DFT results

DFT (PBE) run on β-Ge3N4 (P63/m) finished: theoretical band gap = 2.19 eV